Computed values

At the WC level, tungsten mononitride (WN) (space group P6_3mc, No. 186) shows an average DOS within approximately ±0.2 eV of the Fermi level of 0.685 states/eV per atom and an average vF of 3.944 10⁵ m/s.
At the DFT-LDA level, niobium disulphide (NbS2) (space group R-3m, No. 166) shows an average DOS within approximately ±0.2 eV of the Fermi level of 0.546 states/eV per atom and an average vF of 4.698 10⁵ m/s.
At the DFT (PBE) level, elemental silver (Ag) (space group Im-3m, No. 229) (remark: doubtful) shows an average DOS within approximately ±0.2 eV of the Fermi level of 0.279 states/eV per atom.
At the r2SCAN+rVV10 level, Ag3In (space group Pm-3m, No. 221) (in the Mg3In lattice) shows an average DOS within approximately ±0.2 eV of the Fermi level of 0.359 states/eV per atom and an average vF of 11.29 10⁵ m/s.